DFT results

Formula & System & Theory & Remark & Result \\
\hline
fluorinated m-HfO$_{2}$($\bar{1}$11) (18.3 F/nm²) & one impact of a neutral 35 eV Ar atom, incident along the normal, aimed at a point 0.1 Å from the middle of the widest gap between the top atoms, on a line that passes 1.73 Å from F 1.0 Å above the top and 1.85 Å from F 0.3 Å above the top, slab at 0 K, at the moment of the greatest force on the projectile & r2SCAN molecular dynamics & one trajectory, not a mean & force felt by the impacting particle 84.8 eV/Å; nearest-neighbour projectile–Hf separation d$_{NN}$ 1.53 Å; depth of the projectile relative to the highest host atom (positive below, negative above) -0.92 Å; projectile kinetic energy E$_{k}$ 4.76 eV \\
bare W(100) & one impact of a neutral 25 eV He atom, incident along the normal, on a line that passes 0.35 Å from W 1.5 Å below the top and 1.87 Å from W 3.1 Å below the top, slab at 0 K, at the moment of the greatest force on the projectile & r2SCAN molecular dynamics & one trajectory, not a mean & force felt by the impacting particle 89.9 eV/Å; nearest-neighbour projectile–W separation d$_{NN}$ 1.03 Å; depth of the projectile relative to the highest host atom (positive below, negative above) 0.58 Å; projectile kinetic energy E$_{k}$ 3.19 eV \\
bare Pt(111) & one impact of a neutral 4 eV Xe atom, incident at 45° from the normal, on a line that passes 1.72 Å from Pt at the top and 1.99 Å from Pt at the top, slab at 0 K, at the moment of the greatest force on the projectile & r2SCAN molecular dynamics & one trajectory, not a mean & force felt by the impacting particle 6.1 eV/Å; nearest-neighbour projectile–Pt separation d$_{NN}$ 2.32 Å; depth of the projectile relative to the highest host atom (positive below, negative above) -2.15 Å; projectile kinetic energy E$_{k}$ 2.33 eV \\
(0001)-oriented graphite & one impact of a neutral 5 eV Ar atom, polar angle of incidence 60°, impact parameters of 1.79 Å and 1.37 Å with respect to two first-layer C atoms, surface temperature 0 K, evaluated when the force on the projectile peaks & r2SCAN molecular dynamics & one trajectory, not a mean & force felt by the impacting particle 3.4 eV/Å; nearest-neighbour projectile–C separation d$_{NN}$ 2.53 Å; depth of the projectile relative to the highest host atom (positive below, negative above) -2.27 Å \\